DFT results

crystal, case, method, remark, result
amorphous SiO2 with 4.1 OH per nm², "reaction O-H* + O-GaCl2* → (O)2GaCl* + HCl (later ligand exchange; following O-H* + GaCl3 → O-GaCl2* + HCl; the grafted Ga is bonded to one O and one OH of the surface), 1.45 nm² cell", RPBE//r2SCAN+rVV10, r2SCAN+rVV10 missed its lab check on barriers; one patch of a glass that a learned potential made; other bonds change too, reverse barrier height measured from the adsorbed product state 0.26 eV; overall energy barrier including desorption (largest rise from any state to a subsequent one) 1.32 eV
monoclinic HfO2, "C-on-O substitution adjacent to a Nb-on-Hf substitution (C_O–Nb_Hf), charge +2, spin 1/2, on the O site with 3 Hf at a mean 2.08 Å, about C1 symmetry, nucleus: Nb with 6 O at 1.99 to 2.19 Å and 1 C at 2.02 Å, part of the defect, 2.02 Å from the atom with the most spin", r2SCAN on HSE06 geometries, "transition-metal guests' couplings missed their lab check; much of the isotropic part may be the PAW potential's error; the PAW potential put a test molecule's isotropic part far off; the orbital term is left out, and may be large; in a test radical the isotropic part was over 25% off the all-electron value", ⁹³Nb isotropic hyperfine coupling constant 6.19 MHz